| Formula | Space group | System | Theory | Remark | Result |
|---|---|---|---|---|---|
| Ta6MoW4Rh | Imm2 | - | HSE06 hybrid DFT | - | calculated electronic band gap 0.00 eV |
| barium iron tantalate (Ba₂FeTaO₆) | P4/mmm | +0.8% biaxial strain in the (001) plane | r2SCAN+rVV10 | not the ground state | magnetic moment 0.48 μB per atom |
| CaPdO₃ | P6₃mc | - | HSE06 hybrid DFT | - | volume 13.7 Å³/atom |
| LaYMn₂CSi₂ | Cm | - | HSE06 hybrid DFT | - | calculated electronic band gap 0.00 eV |
| TaWSn₂S₈ | P3m1 | on the lattice of TaWV2S8 | DFT (PBEsol) | - | density of states within about 0.4 eV of the Fermi energy 0.301 states/eV per atom |
| CCl₂F₃I | Cmce | - | r2SCAN+D3(BJ)-ATM | - | volume 21.2 Å³/atom |
| Ga₅Al₂N₇ | Imm2 | Imm2 order with 48% unlike pairs | DFT (PBEsol) | - | calculated electronic band gap 2.29 eV |
| NaCd₂InSe₄ | I-42m | - | DFT (PBEsol) | - | elastic stiffness coefficient c13 36.40 GPa; elastic stiffness coefficient c33 44.85 GPa; elastic stiffness coefficient c44 15.68 GPa; ν_H 0.378; longitudinal wave velocity of the polycrystalline aggregate 3.380 km/s; polycrystalline transverse sound velocity 1.497 km/s |
| In₃Al₄P₄As₃ | R3m | at 4.5 GPa | vdW-DF-cx | - | calculated electronic band gap 0.52 eV |
| Pd₃V₂S₈ | P-3m1 | - | DFT (PBEsol) | doubtful: it includes the strain energy of another functional's geometry | enthalpy of formation -0.59 eV atom⁻¹ |
| Sr₂MgH₆ | P-3m1 | - | r2SCAN meta-GGA | - | Voigt–Reuss–Hill shear modulus 39.53 GPa; Hill Young's modulus E_H 92.71 GPa; elastic stiffness coefficient c11 100.9 GPa; elastic stiffness coefficient c12 15.12 GPa; elastic stiffness coefficient c13 24.73 GPa |
| Ru₂Ge | P-62m | - | HSE06 hybrid DFT | - | calculated electronic band gap 0.00 eV |
| Al₁₃C₂ | R-3m | - | HISS | - | volume 20.5 Å³/atom |
| cubic PbZrO3 | Pm-3m | - | GW (G0W0@r2SCAN) | - | calculated min. direct gap 3.118 eV; median energy of optical transitions 6.624 eV |
| Zr₂TaTe₆ | C2/m | - | DFT-LDA | - | density of states within about 0.2 eV of the Fermi energy 0.484 states/eV per atom |
| LiAgB₂S₄ | I-4 | - | HSE12 | - | calculated min. direct gap 3.764 eV |